compound & case & functional & remark & transition level above valence band of amorphous InGaZn4O7 (+2/+1) [eV] \\
\hline
O_i near the a-Al$_{2}$O$_{3}$/a-InGaZn$_{4}$O$_{7}$ interface & depth of 0.1 Å in amorphous Al$_{2}$O$_{3}$ from interface 1, 2 O neighbor(s) in charge state +2, 2 Al and 3 Zn neighbor(s) in charge state -2 & TASK & one site in one model; one charge is only metastable; the glass itself may hold the carrier; its depth differs with its charge; the same calculation in HSE06 missed its lab check & -0.53 \\